V_N carrying 2 extra F atoms near the SiO₂ interface with the polar faces of GaN, 1.3 Å into the GaN from interface 1, the Ga face, (0001), of GaN against SiO2; r2SCAN (remark: one site in one model; a metastable level in HSE06; the same calculation in HSE06 missed its lab check); ε(0/-1) − E_VBM, GaN 1.90 eV
interstitial hydrogen near the interfaces of Si₃N₄ with the two polar faces of GaN, 2.5 Å into the GaN from interface 2, the N face, (000-1), of GaN against Si3N4, bonded to 1 N at charge +1, bonded to 2 Ga at charge -1; TASK (remark: one site in one model; the same calculation in HSE06 missed its lab check); ε(+1/-1) − E_VBM, GaN 2.64 eV